When neutral Li at an interstitial site (Li<sub>i</sub>) in rutile MnF<sub>2</sub> (cell size N<sub>atoms</sub> = 24) is calculated with B3LYP, the calculated max. energy gap near E<sub>F</sub> is 3.959 eV and the calculated highest occupied to lowest unoccupied eigenvalue gap is 0.000 eV. Experimentally, undoped MnF2 (rutile, P42/mnm) has a band gap of 9.0 eV. We ran LDA on GeSi5N8 [Pm] and found that its cell parameter a is 7.640 Å, its cell length b is 2.925 Å and its c-axis lattice parameter is 7.663 Å. When a 2D sheet of MoSeTe [R3m] (2 ML) is calculated with r²SCAN (remark: doubtful), the ionization potential (IP) is 4.17 eV. When MgCuF<sub>3</sub> [Pm-3m] is calculated with vdW-DF-cx, the DOS within ~0.4 eV of E<sub>F</sub> is 2.064 states/eV per atom. We ran PBEsol on ordered W<sub>0.5</sub>Mo<sub>0.5</sub>S<sub>1.5</sub>Se<sub>0.5</sub> [P3m1] and found that its calculated max. energy gap near E<sub>F</sub> is 0.699 eV and its calculated highest occupied to lowest unoccupied eigenvalue gap is 0.699 eV. When SnZrS<sub>4</sub> [P3m1] is calculated with LDA, the calculated max. energy gap near E<sub>F</sub> is 0.717 eV and the calculated highest occupied to lowest unoccupied eigenvalue gap is 0.717 eV. When the (111) surface of Ir2P [Fm-3m] (12.9 Å film) is calculated with r2SCAN+rVV10, the work function φ is 5.09 eV. We ran PBEsol on the (001) facet of body-centered cubic K (10.4 Å thick) and found that its work function φ is 2.29 eV. When K (Im-3m) is measured, the work function is 2.3 eV (approximate).